{"formula": "ScWF6", "sg": "Fm-3m", "case": "Ta-on-W substitution, 1 in 4", "xc": "SCAN", "remark": "doubtful: it includes the strain energy of another functional's geometry", "substitution energy [eV]": -3.5}
{"formula": "Zn3Se2Te(100) surface", "sg": "I-4m2", "case": "6.1 Å film", "xc": "MACE-MPA-0 (machine-learned potential)", "surface energy [J/m2]": 0.3}
{"formula": "InAl6P4As3", "sg": "R3m", "xc": "HSE06 hybrid DFT", "lattice constant a [Å]": 3.976, "lattice constant c [Å]": 68.23}
{"formula": "Ba2Cu3VS6", "sg": "C2/c", "case": "Sb substituting for S (4-fold site), 1 in 12", "xc": "HSE06 hybrid DFT", "computed widest gap near the Fermi level [eV]": 0.874, "computed gap between filled and empty levels [eV]": 0.000}
{"formula": "La2PbO5", "sg": "Pbam", "xc": "MACE-MPA-0 (machine-learned potential)", "bulk modulus [GPa]": 124}
{"formula": "Sc5Ag4Al", "sg": "P4/mmm", "xc": "GGA-PBEsol", "lowest optical phonon at the zone centre (negative if imaginary) [cm⁻¹]": 55.49}
{"formula": "NiSi2", "sg": "Fm-3m", "xc": "HSE06 hybrid DFT", "density of states within about 0.4 eV of the Fermi level [states/eV per atom]": 0.249}
{"formula": "PbSn3SeS3", "sg": "Cm", "xc": "rev-vdW-DF2", "volume [Å³/atom]": 25}